| Compound | Space group | Case | experiment | Theory | Result |
|---|---|---|---|---|---|
| Sn2AgHf | No. 119 | - | - | r2SCAN | formation energy -0.10 eV/atom |
| indium metal | No. 191 | no spin | In (I4/mmm): density = 7.289 g/cm³ (293 K), cohesive energy = 58 kcal/mol, or 2.52 eV per atom (298 K) | r2SCAN | density 7.04 g/cm³; cohesive energy 2.38 eV/atom; states at Fermi level 0.553 per eV per atom |